First-principles data

Within rev-vdW-DF2, SiH3SiHSiH3 adsorbate on tetragonal WSi2(112) (Si termination) precovered with N(CH3)2 at 4.0 nm⁻² (1.24 nm² cell) (remark: this method missed its lab check on clean surfaces) is found to have a formation energy with SiH4(g) and H2(g) as reference states of -0.10 eV and a change in adsorption energy relative to the clean surface (positive = weaker binding) of 1.03 eV. Within rev-vdW-DF2, Al(N(CH3)2)2Cp adsorbed on Al/Cu-terminated θ-CuAl2(101) (remark: this method missed its lab check; the surface itself rearranges) is found to have a ΔEf (reference: Al(N(CH3)2)2Cp gas) of -2.35 eV and a formation energy taking Al(s), CH4(g), NH3(g) and H2(g) as the reference states of 6.88 eV. Within HISS, interstitial H near the interface of HfO2 on GaN(0001) (2.4 Å into the GaN from interface 2, the N face, (000-1), of GaN against HfO2, bonded to 1 N at charge +1, bonded to 3 Ga at charge -1, Fermi level at the VBM of GaN, against H2 molecules) (remark: one site in one model; not checked against measurements) is found to have a ΔHf (q = 0) of 3.02 eV and a ΔHf (q = -1) of 4.85 eV. Within rev-vdW-DF2, CH2 on the Si-terminated PtSi(011) surface (axes b < a < c) with a precoverage of 15.8 Si per nm² (1.58 nm² cell) (remark: this method missed its lab check on clean surfaces; the search may have missed a lower arrangement of the layer) is found to have a formation energy with CH4(g) and H2(g) as reference states of 0.30 eV.